First-principles data

CoCuAl5 intermetallic (space group Cm), +0.5% biaxial strain parallel to (010)
functional: PET-OMat-S (machine-learned potential)
strain-induced change in total energy: 0.292 meV/atom
avg. in-plane stress (+ = tension): 0.677 GPa

HfTi2VO8 (hafnium titanium vanadium oxide) (space group Cm), +3% equibiaxial strain in (001), other strain components zero
functional: DFT-PBE
remark: doubtful
strain-induced change in total energy: 23.59 meV/atom

Co2Ni3Si10 (cobalt nickel silicide) (space group R-3m), -1.6% biaxial strain parallel to (0001)
functional: SevenNet-l3i5 (machine-learned potential)
strain-induced change in total energy: 3.679 meV/atom
avg. in-plane stress (+ = tension): -2.721 GPa

AsGa4P3 (space group P-4m2), -2.4% equibiaxial strain in (001), other strain components zero
functional: r2SCAN+D3(BJ)
strain-induced change in total energy: 16.46 meV/atom
avg. in-plane stress (+ = tension): -5.488 GPa

Ni3Cu3Sn2 intermetallic (space group Pm), under uniaxial strain of -0.75% in the [001] direction
functional: MACE-MPA-0 (machine-learned potential)
strain-induced change in total energy: 0.319 meV/atom
stress along the uniaxial loading direction (positive for tension): -1.027 GPa

Ag3Cu2NiSn2 (space group Pm), -0.75% biaxial strain in the (001) plane
functional: PET-OMat-S (machine-learned potential)
strain-induced change in total energy: 0.648 meV/atom
avg. in-plane stress (+ = tension): -0.813 GPa

MoSSe (space group P-6m2), +2.25% shear strain between [1-100] and [0001]
functional: rev-vdW-DF2
strain-induced change in total energy: 0.526 meV/atom
shear stress: 0.373 GPa

AsNb2P (space group Imm2), under uniaxial strain of +0.5% in the [100] direction
functional: MACE-MPA-0 (machine-learned potential)
strain-induced change in total energy: 0.342 meV/atom
stress along the uniaxial loading direction (positive for tension): 1.309 GPa

TaWCo3Cu intermetallic (space group R3m), +1% biaxial strain parallel to (0001)
functional: EAM (force field)
strain-induced change in total energy: 2.570 meV/atom
avg. in-plane stress (+ = tension): 3.138 GPa

STeTi, nanosheet, biaxial strain ε_∥ = +2%
functional: RPBE
strain-induced change in total energy: 4.083 meV/atom
mean normal membrane stress (tension positive): 1.276 N/m

Ge2Si7Sn (space group R3m), +2.25% equibiaxial strain in (0001), other strain components zero
functional: DFT-PBE
strain-induced change in total energy: 12.46 meV/atom
avg. in-plane stress (+ = tension): 3.821 GPa

Bi2Te3 (bismuth telluride), nanosheet, biaxial strain ε_∥ = +0.5%
functional: PET-OMat-S+D3(BJ) (machine-learned potential)
strain-induced change in total energy: 0.307 meV/atom
mean normal membrane stress (tension positive): 0.297 N/m

cubic BaO3Ti (space group Pm-3m), +1.6% biaxial strain parallel to (001)
functional: DFT-PBEsol
strain-induced change in total energy: 6.363 meV/atom
avg. in-plane stress (+ = tension): 5.191 GPa

YPtSb (space group F-43m), +2% biaxial strain in the (001) plane
functional: DFT-PBE
strain-induced change in total energy: 9.474 meV/atom
avg. in-plane stress (+ = tension): 3.110 GPa

Ga5Al5C6N2 (space group P3m1), +5.4% shear strain between [11-20] and [1-100]
functional: DFT-PBEsol
strain-induced change in total energy: 11.61 meV/atom
shear stress: 5.753 GPa

Cu2InAlO4 (space group R-3m), +3% uniaxial strain along [0001]
functional: MACE-MPA-0 (machine-learned potential)
strain-induced change in total energy: 10.49 meV/atom
stress along the uniaxial loading direction (positive for tension): 9.086 GPa

CoNi2Al3 (space group P4/mmm), +1% biaxial strain in the (001) plane
functional: CHGNet 0.3.0 (machine-learned potential)
strain-induced change in total energy: 0.946 meV/atom
avg. in-plane stress (+ = tension): 1.201 GPa

Bi2RuFeO6 (bismuth ruthenium iron oxide) (space group R3), under uniaxial strain of -0.8% in the [0001] direction
functional: CHGNet 0.3.0 (machine-learned potential)
strain-induced change in total energy: 0.161 meV/atom
stress along the uniaxial loading direction (positive for tension): -0.502 GPa

SnGe5Si10 (space group P1), -2.4% uniaxial strain along [010]
functional: DFT-PBEsol
strain-induced change in total energy: 5.667 meV/atom
stress along the uniaxial loading direction (positive for tension): -3.492 GPa

MgCd3Zn4O8 (magnesium cadmium zinc oxide) (space group P3m1), under uniaxial strain of -0.5% in the [0001] direction
functional: DFT-PBE
strain-induced change in total energy: 0.161 meV/atom
stress along the uniaxial loading direction (positive for tension): -0.624 GPa

ZnInGaTe4 (zinc indium gallium telluride) (space group C2), +3% equibiaxial strain in (001), other strain components zero
functional: DFT-r2SCAN
remark: doubtful
strain-induced change in total energy: 12.67 meV/atom

CN2NbW2 (space group Cm), +1.5% biaxial strain parallel to (001)
functional: PET-MAD-S 1.6 (machine-learned potential)
strain-induced change in total energy: 7.582 meV/atom
avg. in-plane stress (+ = tension): 7.708 GPa

HfSnTe3S (space group Pm), +3% shear strain between [010] and [100]
functional: r2SCAN+D3(BJ)
strain-induced change in total energy: 0.507 meV/atom
shear stress: 0.174 GPa

BiSb3Se2Te4 (space group Cm), +0.8% biaxial strain parallel to (001)
functional: DFT-PBEsol
strain-induced change in total energy: 0.634 meV/atom
avg. in-plane stress (+ = tension): 0.424 GPa

NaCsGeCl6 (space group F-43m), +0.8% biaxial strain in the (110) plane
functional: CHGNet 0.3.0 (machine-learned potential)
strain-induced change in total energy: -0.833 meV/atom
avg. in-plane stress (+ = tension): 0.097 GPa

MnCo6Pt intermetallic (space group P4/mmm), +1.5% biaxial strain parallel to (100)
functional: MACE-MPA-0 (machine-learned potential)
strain-induced change in total energy: 3.622 meV/atom
avg. in-plane stress (+ = tension): 3.139 GPa

ScGaAl2N4 (scandium gallium aluminum nitride) (space group P4mm), under uniaxial strain of -2% in the [100] direction
functional: PET-OMat-S (machine-learned potential)
strain-induced change in total energy: 5.077 meV/atom
stress along the uniaxial loading direction (positive for tension): -8.502 GPa

SeTeW, nanosheet, biaxial strain ε_∥ = +2.25%
functional: DFT-PBEsol
remark: doubtful
strain-induced change in total energy: 12.46 meV/atom

As6BiNi8Sb (space group Fmm2), uniaxially strained by +3% along [001], zero transverse strain
functional: SevenNet-l3i5 (machine-learned potential)
strain-induced change in total energy: 5.669 meV/atom
stress along the uniaxial loading direction (positive for tension): 3.699 GPa

Br2CaH12O6 (space group P321), under uniaxial strain of +0.5% in the [0001] direction
functional: DFT-PBEsol
strain-induced change in total energy: -0.037 meV/atom
stress along the uniaxial loading direction (positive for tension): 0.143 GPa

Mn3RhN (manganese rhodium nitride) (space group Pm-3m), +3.6% biaxial strain parallel to (001)
functional: SevenNet-0 (machine-learned potential)
strain-induced change in total energy: 16.04 meV/atom
avg. in-plane stress (+ = tension): 6.682 GPa

CoO (cobalt oxide) (space group I-4m2), under +2.4% shear between [110] and [001]
functional: SevenNet-0 (machine-learned potential)
remark: doubtful
strain-induced change in total energy: 0.885 meV/atom
shear stress: 0.988 GPa